According to DFT-r2SCAN, diffusion of the pair of substitutional Mg and a vacancy on Ti sites along the (011) twin boundary in C54 TiSi2 (axes labelled shortest to longest as a, b, c) (remark: not checked against measurements) has an energy change on moving the defect from bulk TiSi₂ to the boundary (negative if energetically favourable) of -1.25 eV. According to RPBE, diffusion of the interstitial C along the coincidence interface of C54 TiSi2(001) with N-terminated wurtzite AlN(000-1) (interface built from 4 and 9 surface cells respectively, rotated 0.1° relative to each other, AlN strain components 2.5% and 1.9%, shortest cell edge a and longest c) (remark: the same calculation in r2SCAN missed its lab check; an idealized interface) has an energy change on moving the defect from bulk TiSi₂ to the boundary (negative if energetically favourable) of -2.16 eV.